Computed values

At the dielectric-dependent PBE0 level, amorphous Nb0.5Zr0.5O1.37N0.59 on monolayer WSe2 (remark: a learned potential made the glass; this method failed its lab check) shows a theoretical insulator gap of 3.399 eV.

At the r²SCAN level, amorphous HfO2 with an AlSr overlayer (remark: a learned potential made the glass) shows a work function of the parted electrode of 2.592 eV and a unrelaxed work of separation of 2.070 J/m².